Simulation summary

According to GGA-PBE, CuPt-ordered In0.5Ga0.5Sb (under biaxial strain of -0.8% in the (0001) plane) has an energy difference ΔE with respect to the unstrained lattice of 1.511 meV atom⁻¹ and an average in-plane normal stress (+ tensile, − compressive) of -0.740 GPa.
According to AM05, cubic perovskite AgTaO3 has a calculated direct gap Eg,dir of 2.197 eV.
At the PET-OMAD-S (machine-learned potential) level, In5AlP3As3 (space group P3m1) (+1.8% shear strain between [11-20] and [1-100]) shows an energy difference ΔE with respect to the unstrained lattice of 0.882 meV atom⁻¹ and a τ_shear of 0.597 GPa.
According to MACE-MPA-0 (machine-learned potential), orthorhombic HfVO4 (space group Pmmn) (under an applied pressure of 8 GPa) has a volume per atom of 10.0 Å³ per atom.